crystal	symmetry	case	method	result
SnGe3	P3m1	-	rev-vdW-DF2	DOS within ~0.2 eV of EF 0.095 states/eV per atom
Zr5C2N3	R-3m	+1.5% biaxial strain in the (0001) plane	PBEsol	DOS within ~0.2 eV of EF 0.252 states/eV per atom; strain energy Es 8.588 meV/atom; average in-plane normal stress (+ tensile, − compressive) 7.464 GPa